Within GGA-PBEsol, copper containing trace thallium at 250 °C is found to have a solute-vacancy binding energy of 0.407 eV and a solute's relaxation volume of 11.5 Å³.
Within GGA-PBEsol, Sb in Ag at 285 °C and +0.6 GPa (remark: positive pressure is hydrostatic tension) is found to have a solute-vacancy binding energy of 0.219 eV, an exchange barrier of 0.503 eV and a solute's relaxation volume of 6.74 Å³.
Within LDA, Sn dissolved in Cu at 250°C under −1.5 GPa (remark: positive pressure is hydrostatic tension) is found to have a solute-vacancy binding energy of 0.465 eV, a solute's relaxation volume of 10.2 Å³, an activation energy of the solute's diffusion of 1.86 eV and a log10 of the solute's D in cm²/s of -19.96.
aluminum containing trace tin at 265 °C was studied in LDA, where its solute-vacancy binding energy equals 0.266 eV, its attempt frequency equals 2.07 THz and its log10 of the solute's D in cm²/s equals -11.49.